Simulation summary

Calculations on Au3Sn2Si [C2/c] with DFT (r2SCAN) yield a states at the Fermi level per eV per atom of its element (Au 5d) of 0.090, a states at the Fermi level per eV per atom of its element (Sn 5s) of 0.060, a states at the Fermi level per eV per atom of its element (Sn 5p) of 0.48 and a states at the Fermi level per eV per atom of its element (Si 3p) of 0.43.
With DFT (r2SCAN), we obtain for Ti2RuRh [Fm-3m] a permittivity at 633 nm (ε1) of 10 and a permittivity at 633 nm (ε2) of 20.
With DFT (r2SCAN), we obtain for Zr3NbC2N2 [R-3m] a wavelength (dip in reflectance) of 470 nm and a reflectance (dip in reflectance) of 18 %.
Calculations on NbCoB4 [P6/mmm] with DFT (r2SCAN) yield a unscreened plasma energy of free electrons of 3.52 eV, a least unscreened plasma energy over polarisations of 2.97 eV, a lowest plasmon of 23.86 eV, a sunlight absorbed by an opaque piece of 43 %, a daylight through a 10 nm film of 22 % and a width of hyperbolic range of 0.00 eV.
With r2SCAN+rVV10, we obtain for CuGaI2Br2 [C2] an energy above hull of 4 meV/atom, a cohesive energy of 2.77 eV/atom, a density of 4.72 g/cm³ and a formation energy with spin-orbit coupling of -0.589 eV/atom.
Calculations on PuO(AsO4) [C2/c] with r2SCAN shifted to the HSE06 gap yield a refractive index at 589 nm (along b) of 1.97, a refractive index at 589 nm (nearly perpendicular to the bc plane) of 1.98 and a refractive index at 589 nm (at 3° from c) of 2.23.
Calculations on Mg11Au4In9 [Cmmm] with DFT (r2SCAN) yield a states at the Fermi level of 0.35 per eV per atom.
Calculations on Rb2Ni2US4 [C2/m] with DFT (r2SCAN) yield a magnetic moment of 0.00 μB per atom.
Calculations on La6IrO12 [R-3] with DFT (r2SCAN) yield a bulk modulus of 130 GPa.
Calculations on UCu2As2 [P-3m1] with DFT (r2SCAN) yield a mean Bader basin volume (U) of 20.8 Å³, a mean Bader basin volume (Cu) of 14.1 Å³ and a mean Bader basin volume (As) of 22.4 Å³.
With DFT (r2SCAN), we obtain for Ca2Pt3CuAl4 [P-4m2] a quadrupole coupling size (Cu) of 19.6 MHz and a highest NQR line (Cu) of 9.80 MHz.
With r2SCAN+rVV10, we obtain for MnRhBi3 [Cmmm] an elastic constant (C44) of 4.7 GPa, an elastic constant (C55) of 18.1 GPa and an elastic constant (C66) of 7.0 GPa.
Calculations on Sr2MgAg3 [Fmmm] with DFT (r2SCAN) yield a permittivity at 633 nm (ε1) of -12 and a permittivity at 633 nm (ε2) of 11.
With DFT (r2SCAN), we obtain for Tl2HgNp3O12 [C2/m] an electron density of states mass of 19 m_e, an effective density of conduction states at 300 K of 2e+21 per cm³, a distance to the next conduction band of its spin of 0.01 eV, a distance to the conduction bottom of the other spin of 0.01 eV, a hole density of states mass of 19 m_e and an effective density of valence states at 300 K of 2.1e+21 per cm³.
With r2SCAN+rVV10 shifted to the HSE06 gap, we obtain for FrCuS3 [C2/c] a computed onset above band gap of 0.28 eV, an onset of direct absorption at 10 per μm of 2.73 eV, a direct absorption at 589 nm of 0.00 per μm and an efficiency of an ideal solar cell 0.5 μm thick by direct absorption of 15.8 %.
With r2SCAN+rVV10, we obtain for Tl3ScNp2Te6 [C2/m] a computed band gap of 0.79 eV.